Calculated properties

The reaction O-H* + Hf(NMe2)4 → O-Hf(NMe2)3* + HNMe2 (Hf(NMe2)4 = tetrakis(dimethylamido)hafnium) at a full inhibitor layer of butyltrihydroxysilane (bound by Si(nBu)(OH)3 + OH* → SiC4H11O3* + H2O; 4.2 per nm²) on a-HfO2 with an OH site density of 6.7 sites/nm² (supercell area 1.19 nm², p_gas = 10 Pa) was studied in transition-state theory on ωB97M-V//r2SCAN+rVV10 (remark: not checked against measurements; from a constrained structure, not a true saddle; one patch of a glass that a learned potential made; other bonds change too; the final products' energy is unknown; the reference layer relaxed to a lower form; with estimated vibrations), where its log10 of the net rate per site in s⁻¹ at 150 °C, ignoring competing reactions equals -63.9, its log10 of the net rate per site in s⁻¹ at 250 °C, ignoring competing reactions equals -52.8 and its log10 of the net rate per site in s⁻¹ at 350 °C, ignoring competing reactions equals -45.1.